We ran r2SCAN meta-GGA on an O atom (of a hydroxyl; neighbours Zn at 2.08 Å (which has 4 O), In at 2.15 Å (6 O), In at 2.32 Å (6 O); H at 0.999 Å; 1.0 Å from the defect) at interstitial H (charge +1; as a hydroxyl; nearest metals In at 2.5 Å, Zn at 2.5 Å, Zn at 2.8 Å, In at 2.9 Å and In at 3.0 Å) in non-crystalline In–Ga–Zn oxide with [In]:[Ga]:[Zn] = 3:2:1 (remark: such values missed their lab check; a learned potential made the glass; the sign means little, as η is near 1) and found that its ¹⁷O quadrupolar coupling constant C_Q is 4.50 MHz and its EFG tensor asymmetry is 0.96.
When an ordered monolayer of the amine C8H19N (R-NH2 → RNH2*, R = octyl) on adsorbate-free Pt(111) surface (3.75 molecules per nm², 1 per cell) is calculated with rev-vdW-DF2 (remark: not checked against measurements), the reaction energy per molecule relative to the uncoated surface and gas-phase molecules (negative = favorable) is -1.72 eV, the area-normalised energy of reaction between the uncoated substrate and the vapour (negative when exothermic) is -6.4 eV/nm² and the φ (uncoated substrate) is 5.99 eV.